hybrid DFT (HSE06) gives Al on Zr's site next to Y on Hf's site in HfZrO4 in Pc (polar orthorhombic phase, Hf and Zr in alternate (001) planes, charge -1, spin 1/2, about C1 symmetry) (remark: this charge is never the stable one) a total spin population on the Al atoms of -0.01 electrons, a total spin population on the Hf atoms of 0.00 electrons, a total spin population on the O atoms of 1.03 electrons, a total spin population on the Y atoms of 0.00 electrons and a total spin population on the Zr atoms of -0.01 electrons.

PBEsol on HSE06 geometries gives interstitial H neighboring interstitial H (Hᵢ–Hᵢ) in θ-Al₂O₃ (+1 charge state, S = 1/2, symmetry close to C1) (remark: this charge is never the stable one) a total spin population on the Al atoms of 0.09 electrons, a total spin population on the H atoms of 0.51 electrons and a total spin population on the O atoms of 0.41 electrons.

PBEsol on HSE06 geometries predicts that Sc on Al's site next to Ti on Al's site in wurtzite AlN in P63mc (charge 0, spin 1/2, about Cs symmetry) has a total spin population on the Al atoms of 0.08 electrons, a total spin population on the N atoms of 0.13 electrons, a total spin population on the Sc atoms of 0.07 electrons and a total spin population on the Ti atoms of 0.71 electrons.